Crystal & Symmetry & Functional & Bulk modulus B [GPa] \\
\hline
Sr3GeO & No. 74 & MACE-MPA-0 (machine-learned potential) & 48 \\
Ga7P4As2Sb & No. 160 & PET-OMat-S (machine-learned potential) & 63 \\
Ca2PbSe3 & No. 164 & GGA-PBEsol & 52 \\
La3O4Br & No. 123 & GGA-PBEsol & 56 \\
In5P2As3 & No. 8 & GFN1-xTB (tight binding) & 58 \\
BaCuIn3 & No. 221 & GGA-PBEsol & 44 \\
Cs3Rb3H3Br2Cl & No. 8 & GGA-PBEsol & 11 \\
HfTiSe2Te2 & No. 10 & rVV10 & 32 \\
T2-MgAl2C2 & No. 164 & r2SCAN meta-GGA & 145 \\
FeCo4Pd & P2/m & PET-OMat-S (machine-learned potential) & 120 \\
YAgTe2 & P2/m & GGA-PBEsol & 40 \\
Sc4InB2S & P-6m2 & PET-MAD-S 1.6 (machine-learned potential) & 71 \\